Calculated properties

| crystal | system | functional | result |
|---|---|---|---|
| fourth transition state in the aqueous cleavage of the Si-N bond of SiF3-NH2 (a cluster model of silicon nitride) by acid hydrolysis with H3O⁺ | 3 further explicit waters, etchant at 1 mol/L, associative path; at this point: Si-N breaks and 3 H transfers | ωB97M-V/SMD//B3LYP-D4 | Si-N WBO (bond to leaving group) 0.08; IAO charge on the central Si atom 2.12 e; intrinsic atomic orbital (IAO) charge of the departing nitrogen -0.86 e |
| second intermediate in the aqueous cleavage of the Si-N bond of Si(NH2)(OH)2-NH2 (a cluster model of silicon nitride) by water | 3 further explicit waters, in pure water, associative path; at this point: adduct | ωB97M-V/SMD//B3LYP-D4 | Si-N WBO (bond to leaving group) 0.44; IAO charge on the central Si atom 1.80 e; intrinsic atomic orbital (IAO) charge of the departing nitrogen -0.76 e |
| Si(NH2)2F-NHSiH3 cluster model of silicon nitride at the third transition state of Si–N cleavage by H3PO4(aq) | 2 further explicit waters, etchant at 1 mol/L, associative path; at this point: Si-O forms | ωB97M-V/SMD//B3LYP-D4 | Si-N WBO (bond to leaving group) 0.78; IAO charge on the central Si atom 1.85 e; intrinsic atomic orbital (IAO) charge of the departing nitrogen -1.20 e; Wiberg bond index of the forming Si–O bond 0.07 |
| third transition state in the aqueous cleavage of the Si-N bond of Si(OH)3-NHSiH3 (a cluster model of silicon nitride) by HF2⁻ with NH4⁺ | 3 further explicit waters, etchant at 1 mol/L, its parts already together, associative path; at this point: Si-N breaks | ωB97M-V/SMD//B3LYP-D4 | Si-N WBO (bond to leaving group) 0.07; IAO charge on the central Si atom 1.97 e; intrinsic atomic orbital (IAO) charge of the departing nitrogen -1.01 e |
| fifth transition state in the aqueous cleavage of the Si-N bond of Si(NH2)2F-NHSiH3 (a cluster model of silicon nitride) by acetic acid | 3 further explicit waters, etchant at 1 mol/L, associative path; at this point: H transfer | ωB97M-V/SMD//B3LYP-D4 | Si-N WBO (bond to leaving group) 0.53; IAO charge on the central Si atom 1.79 e; intrinsic atomic orbital (IAO) charge of the departing nitrogen -1.00 e |
| the second intermediate in the aqueous cleavage of the Si-N bond of Si(OH)3-NHSiF3 (a cluster model of silicon nitride) by H3PO4 | 3 further explicit waters, etchant at 1 mol/L, associative path; at this point: adduct | ωB97M-V/SMD//B3LYP-D4 | Si-N WBO (bond to leaving group) 0.71; IAO charge on the central Si atom 1.85 e; intrinsic atomic orbital (IAO) charge of the departing nitrogen -1.22 e |
| the first intermediate in the aqueous cleavage of the Si-N bond of Si(NHSiH3)2(OH)-NHSiH3 (a cluster model of silicon nitride) by water (helped by H2PO4⁻) | 3 further explicit waters, etchant at 1 mol/L, associative path; at this point: adduct | ωB97M-V/SMD//B3LYP-D4 | Si-N WBO (bond to leaving group) 0.38; IAO charge on the central Si atom 1.75 e; intrinsic atomic orbital (IAO) charge of the departing nitrogen -0.93 e |
| intermediate in the aqueous cleavage of the Si-N bond of Si(NH2)3-NHSiH3 (a cluster model of silicon nitride) by HCl | 3 further explicit waters, etchant at 1 mol/L, its parts already together, associative path; at this point: adduct | ωB97M-V/SMD//B3LYP-D4 | Si-N WBO (bond to leaving group) 0.44; IAO charge on the central Si atom 1.62 e; intrinsic atomic orbital (IAO) charge of the departing nitrogen -0.94 e; new-bond Si–Cl Wiberg index 0.47 |
| intermediate INT1 of aqueous-phase Si–N bond scission by HF2⁻ in the Si3N4 model cluster Si(NH2)3-NHSi(OH)3 | 3 further explicit waters, etchant at 1 mol/L, associative path; at this point: adduct | ωB97M-V/SMD//B3LYP-D4 | Si-N WBO (bond to leaving group) 0.74; IAO charge on the central Si atom 1.77 e; intrinsic atomic orbital (IAO) charge of the departing nitrogen -1.21 e; new-bond Si–F Wiberg index 0.47 |
| fourth intermediate in the aqueous cleavage of the Si-N bond of Si(NH2)3-NHSiH3 (a cluster model of silicon nitride) by HF with H3PO4 | 3 further explicit waters, etchant at 1 mol/L, its parts already together, associative path; at this point: adduct | ωB97M-V/SMD//B3LYP-D4 | Si-N WBO (bond to leaving group) 0.67; IAO charge on the central Si atom 1.78 e; intrinsic atomic orbital (IAO) charge of the departing nitrogen -1.19 e |
| sixth intermediate in the aqueous cleavage of the Si-N bond of Si(NH2)2F-NHSiH3 (a cluster model of silicon nitride) by H2O2 (keeping its O-O bond) | 3 further explicit waters, etchant at 1 mol/L, associative path; at this point: adduct | ωB97M-V/SMD//B3LYP-D4 | Si-N WBO (bond to leaving group) 0.43; IAO charge on the central Si atom 1.80 e; intrinsic atomic orbital (IAO) charge of the departing nitrogen -0.94 e |
| second transition state in the aqueous cleavage of the Si-N bond of Si(OSi(OH)3)(OH)2-NHSiH3 (a cluster model of nitride with silica on it) by water (helped by H3PO4) | 3 further explicit waters, etchant at 1 mol/L, associative path; at this point: Si-N breaks and H transfer | ωB97M-V/SMD//B3LYP-D4 | Si-N WBO (bond to leaving group) 0.21; IAO charge on the central Si atom 1.92 e; intrinsic atomic orbital (IAO) charge of the departing nitrogen -0.97 e |
| fourth transition state in the aqueous cleavage of the Si-N bond of Si(NH2)(OH)2-N(SiH3)2 (a cluster model of silicon nitride) by water (helped by H3PO4) | 3 further explicit waters, etchant at 1 mol/L, associative path; at this point: Si-N breaks | ωB97M-V/SMD//B3LYP-D4 | Si-N WBO (bond to leaving group) 0.21; IAO charge on the central Si atom 1.87 e; intrinsic atomic orbital (IAO) charge of the departing nitrogen -1.14 e |
| first transition state in the aqueous cleavage of the Si-N bond of Si(NH2)3-NHSiH3 (a cluster model of silicon nitride) by water (helped by H2PO4⁻) | 3 further explicit waters, etchant at 1 mol/L, associative path; at this point: Si-O forms | ωB97M-V/SMD//B3LYP-D4 | Si-N WBO (bond to leaving group) 0.78; IAO charge on the central Si atom 1.73 e; intrinsic atomic orbital (IAO) charge of the departing nitrogen -1.21 e; Wiberg bond index of the forming Si–O bond 0.20 |
| fourth transition state in the aqueous cleavage of the Si-N bond of Si(NH2)2(OH)-NHSiH3 (a cluster model of silicon nitride) by water (helped by NH3) | 3 further explicit waters, etchant at 1 mol/L, associative path; at this point: H transfer | ωB97M-V/SMD//B3LYP-D4 | Si-N WBO (bond to leaving group) 0.37; IAO charge on the central Si atom 1.77 e; intrinsic atomic orbital (IAO) charge of the departing nitrogen -0.95 e |
| first intermediate in the aqueous cleavage of the Si-N bond of Si(OSiH3)2(NH2)-NHSiH3 (a cluster model of silicon oxynitride) by water (helped by H3PO4) | 3 further explicit waters, etchant at 1 mol/L, associative path; at this point: adduct | ωB97M-V/SMD//B3LYP-D4 | Si-N WBO (bond to leaving group) 0.80; IAO charge on the central Si atom 1.80 e; intrinsic atomic orbital (IAO) charge of the departing nitrogen -1.17 e |
| sixth transition state in the aqueous cleavage of the Si-N bond of Si(NH2)2F-NHSiH3 (a cluster model of silicon nitride) by HF2⁻ with NH4⁺ | 3 further explicit waters, etchant at 1 mol/L, its parts already together, associative path; at this point: Si-N breaks | ωB97M-V/SMD//B3LYP-D4 | Si-N WBO (bond to leaving group) 0.07; IAO charge on the central Si atom 1.94 e; intrinsic atomic orbital (IAO) charge of the departing nitrogen -1.02 e |
| fifth transition state in the aqueous cleavage of the Si-N bond of Si(NH2)3-NHSiH3 (a cluster model of silicon nitride) by acid hydrolysis with H3O⁺ | 3 further explicit waters, etchant at 1 mol/L, associative path; at this point: H transfer | ωB97M-V/SMD//B3LYP-D4 | Si-N WBO (bond to leaving group) 0.53; IAO charge on the central Si atom 1.74 e; intrinsic atomic orbital (IAO) charge of the departing nitrogen -1.01 e |
| second transition state in the aqueous cleavage of the Si-N bond of Si(NH2)3-NHSiH3 (a cluster model of silicon nitride) by F⁻ | 3 further explicit waters, etchant at 1 mol/L, associative path; at this point: H transfer | ωB97M-V/SMD//B3LYP-D4 | Si-N WBO (bond to leaving group) 0.45; IAO charge on the central Si atom 1.75 e; intrinsic atomic orbital (IAO) charge of the departing nitrogen -1.03 e |
| first transition state in the aqueous cleavage of the Si-N bond of Si(OH)3-NHSiH3 (a cluster model of silicon nitride) by water | 3 further explicit waters, in pure water, associative path; at this point: Si-O forms and 2 H transfers | ωB97M-V/SMD//B3LYP-D4 | Si-N WBO (bond to leaving group) 0.44; IAO charge on the central Si atom 1.83 e; intrinsic atomic orbital (IAO) charge of the departing nitrogen -0.94 e; Wiberg bond index of the forming Si–O bond 0.32 |
| transition state 2 of the aqueous Si(NHSiH3)(OH)2-NHSiH3 + H3PO4 reaction (Si-N cleavage, silicon nitride cluster model) | 3 further explicit waters, etchant at 1 mol/L, associative path; at this point: Si-N breaks | ωB97M-V/SMD//B3LYP-D4 | Si-N WBO (bond to leaving group) 0.14; IAO charge on the central Si atom 1.84 e; intrinsic atomic orbital (IAO) charge of the departing nitrogen -0.99 e |
| third transition structure along the Si–N scission pathway for the aqueous reaction of OH⁻ with silicon nitride modeled as a Si(NH2)2(OH)-NH2 cluster | 3 further explicit waters, etchant at 1 mol/L, associative path; at this point: Si-N breaks | ωB97M-V/SMD//B3LYP-D4 | Si-N WBO (bond to leaving group) 0.20; IAO charge on the central Si atom 1.79 e; intrinsic atomic orbital (IAO) charge of the departing nitrogen -0.81 e |
| third transition structure along the Si–N scission pathway for the aqueous reaction of OH⁻ with silicon nitride modeled as a Si(NH2)2F-NHSiH3 cluster | 1 further explicit water, etchant at 1 mol/L, associative path; at this point: Si-N breaks and H transfer | ωB97M-V/SMD//B3LYP-D4 | Si-N WBO (bond to leaving group) 0.22; IAO charge on the central Si atom 1.82 e; intrinsic atomic orbital (IAO) charge of the departing nitrogen -1.00 e |
| fourth intermediate in the aqueous cleavage of the Si-N bond of Si(NH2)F2-NHSiH3 (a cluster model of silicon nitride) by water (helped by H3PO4) | 3 further explicit waters, etchant at 1 mol/L, associative path; at this point: adduct | ωB97M-V/SMD//B3LYP-D4 | Si-N WBO (bond to leaving group) 0.45; IAO charge on the central Si atom 1.87 e; intrinsic atomic orbital (IAO) charge of the departing nitrogen -0.93 e |